CdZnTe₂ (P4/mmm, no. 123) / PW91 / calculated band gap 0.0 eV
Ga₂PSb (P4̄m2, no. 115), (001) plane strained biaxially by -2.4% / GGA-PBE / strain energy 9.885 meV atom⁻¹ / average in-plane stress (σxx + σyy)/2 (tensile > 0) -2.613 GPa
Al₂TiScO₆ (I4̄2m, no. 121), at 5 GPa / r²SCAN / maximum spin magnetic moment on a single atom 0.918 Bohr magnetons
Sn₃Pt₂ (P6₃/mmc, no. 194) / r²SCAN / calculated band gap 0.0 eV
SnGe (Fmmm) / MS2 / cell volume per atom 23 A^3/atom
Ni₃PtCo₃Fe (Pmm2, no. 25), -1.2% uniaxial strain parallel to [010] / EAM (force field) / strain energy 1.316 meV atom⁻¹ / uniaxial tensile stress (negative in compression) -3.095 GPa
TiO₂ (P3₂21, no. 154), (0001) plane strained biaxially by +2.4% / GGA-PBE / lattice strain perpendicular to the (0001) planes -3.196 %
Sn₄Co₄Ba₃ (I4̄3m, no. 217) / GGA-PBE / cell volume per atom 24 A^3/atom